Q: What does r2SCANh give for CF₂OS in P2₁/c ((010) plane strained biaxially by -2.25%)?
A: The computed band gap is 4.63 eV.

Task: estimate the r2SCAN-L result for RhCaSe₃ in Cmcm ((001) plane strained biaxially by +2%).
Answer: computed band gap 0.00 eV

Q: What does DFT (r2SCAN) give for Nb₂SiC in P6₃/mmc (with the lattice vectors of Nb₂AlC)?
A: The computed band gap is 0.00 eV.

Q: What does hybrid DFT (HSE06) give for Fe2Co2Pd3 in R3m (+1.6% biaxial strain in the (0001) plane)?
A: The computed band gap is 0.00 eV.

Task: estimate the DFT (LDA) result for Al6PSb5 in Pmmm (at 4.5 GPa).
Answer: computed band gap 0.00 eV

Task: estimate the PBEsol0 result for Sr2ScAuO6 in Fm-3m.
Answer: computed band gap 3.93 eV

Task: estimate the HSE06+D3(BJ) result for C16H12N2O8PtS4 in P-1 (at 6 GPa) (remark: doubtful: the cell isn't fully relaxed).
Answer: computed band gap 1.88 eV

Task: estimate the HSE12 result for Ga₂NiCoCa in P4₂/mmc (with the lattice vectors of CaCoNiSi₂).
Answer: computed band gap 0.00 eV

Q: What does hybrid DFT (HSE06) give for Al₃Pd₂Gd in P6/mmm?
A: The computed band gap is 0.00 eV.

Task: estimate the hybrid DFT (HSE06) result for ScLuO₃ in R3c.
Answer: computed band gap 6.31 eV

Q: What does DFT (r2SCAN) give for TiRuRhTl in F-43m (on the lattice of TiRuRhAl)?
A: The computed band gap is 0.00 eV.

Task: estimate the DD-RSH-CAM result for CH₄N₂Te in Pnma.
Answer: computed band gap 4.93 eV

Task: estimate the hybrid DFT (HSE06) result for Pt6Ag2Zn in Fmmm (+3.6% biaxial strain in the (001) plane).
Answer: computed band gap 0.00 eV

Task: estimate the hybrid DFT (HSE06) result for Pd₂PtCoSi₅ in P3m1.
Answer: computed band gap 0.00 eV

Task: estimate the DFT (LDA) result for AlInIr₂Ti₂Mg₂ in P4̄m2 ((001) plane strained biaxially by +0.5%).
Answer: computed band gap 0.77 eV

Q: What does DFT (r2SCAN) give for AlPdNi₂ in P4/mmm?
A: The computed band gap is 0.00 eV.

Task: estimate the TASK result for PtZrGe in Pnma.
Answer: computed band gap 0.00 eV

Task: estimate the hybrid DFT (HSE06) result for Cu₃AsTe₄ in Pm.
Answer: computed band gap 0.00 eV

Task: estimate the evGW@r2SCAN result for SbAs3Se6 in P21/m.
Answer: computed band gap 0.99 eV

Task: estimate the hybrid DFT (HSE06) result for an ultrathin sheet of GeBiSbTe₄ (+1.2% in-plane biaxial strain).
Answer: computed band gap 0.54 eV

Q: What does PBEsol+DMFT give for Co7Ag in P-6m2 (+1.2% uniaxial strain along [11-20])?
A: The computed band gap is 0.00 eV.

Q: What does optB86b-vdW give for C7H5NS5 in P-1 (-1.5% uniaxial strain along [100])?
A: The computed band gap is 0.94 eV.

Q: What does hybrid DFT (HSE06) give for SnFe₇ in I4/mmm (with the lattice vectors of Fe₇Ge)?
A: The computed band gap is 0.00 eV.

Task: estimate the GW (G0W0@r2SCAN) result for SnBa₂O₂S₂ in P2₁/m.
Answer: computed band gap 4.10 eV